Computed values

HSE06 (partly with r2SCAN force constants) + T-matrix and Boltzmann transport gives interstitial P in 3C-SiC in F-43m (charge +5, no free-carrier scattering, 1e20 defects/cm³) (remark: the same calculation in r2SCAN missed its lab check on dopants that give free carriers; the defect's scattering is probably a little low) an average inverse relaxation time for phonon-defect scattering at 2 THz of 0.20 ns⁻¹, an average inverse relaxation time for phonon-defect scattering at 3 THz of 1.1 ns⁻¹, an average inverse relaxation time for phonon-defect scattering at 4 THz of 3.9 ns⁻¹, an average inverse relaxation time for phonon-defect scattering at 6 THz of 28 ns⁻¹, an average inverse relaxation time for phonon-defect scattering at 8 THz of 180 ns⁻¹ and an average inverse relaxation time for phonon-defect scattering at 12 THz of 220 ns⁻¹.
PBEsol (partly with r2SCAN force constants) + T-matrix and Boltzmann transport gives the B_i defect in cubic diamond (carbon) (charge -1, defect conc. 1E20 cm-3, w/o free-carrier scattering) (remark: the same calculation in r2SCAN missed its lab check on dopants that give free carriers; from a small supercell, whose images affect the defect strongly) an average inverse relaxation time for phonon-defect scattering at 4 THz of 0.38 ns⁻¹, an average inverse relaxation time for phonon-defect scattering at 6 THz of 2.4 ns⁻¹, an average inverse relaxation time for phonon-defect scattering at 8 THz of 12 ns⁻¹, an average inverse relaxation time for phonon-defect scattering at 12 THz of 190 ns⁻¹, an average inverse relaxation time for phonon-defect scattering at 16 THz of 140 ns⁻¹ and an average inverse relaxation time for phonon-defect scattering at 24 THz of 98 ns⁻¹.